Calculated properties

monoclinic hafnia (space group P2_1/c, monoclinic), Cu-Ba pair (Cu_i–Ba_Hf), charge -1, atom: Ba with 7 O at 2.36 to 2.62 Å and 1 Cu at 3.00 Å, part of the defect
functional: PBEsol ΔSCF on r²SCAN geometries
remark: such values missed their lab check, which had only other elements
Ba 3d XPS chemical shift vs. Ba on the Hf site (q = -2): 0.28 eV